When a 2D slab of BiSbSe₃ is calculated with PBEsol (remark: doubtful), the electron affinity is 5.02 eV.
We ran r2SCAN on tetragonal VTaO₄ in I4̄m2 and found that its density of states within about 0.4 eV of the Fermi level is 0.264 states/eV per atom, its spin polarisation near the Fermi level is 95.92 % and its largest spin moment on one atom is 1.661 μB.
When a neutral Nb-on-Hf antisite (site 2 of 2) in Hf5NbN6 in R32 (48-atom cell) is calculated with r2SCAN, the mean outward shift of the defect site's first shell of neighbours is -0.018 Å and the largest shift of a host atom is 0.025 Å.
When a neutral Sb vacancy (5-fold site) in Sr2YRh4Sb3 in P-4m2 (30-atom cell, from the pure elements) is calculated with r2SCAN, the formation energy is 3.77 eV.
We ran HSE06 on tetragonal SrPtAl₂Si (1 0 0) in I4mm (10.5 Å slab) (remark: doubtful: it includes the strain energy of another functional's geometry) and found that its surface energy is 1.17 J/m².
We ran LDA on monoclinic CaInO₂Cl (1 0 0) in C2/m (21.6 Å slab) and found that its ionization potential is 6.57 eV.
We ran r2SCAN on Li_{Cu} in trigonal Cu₂Al₃ in P3̄m1 (1 in every 12 substituted) and found that its density of states within about 0.4 eV of the Fermi level is 0.245 states/eV per atom.
When the (100) surface of Ti2Ni2Al in P4/mbm (13.4 Å film) is calculated with HSE06 (remark: doubtful: it includes the strain energy of another functional's geometry), the surface energy is 2.50 J/m².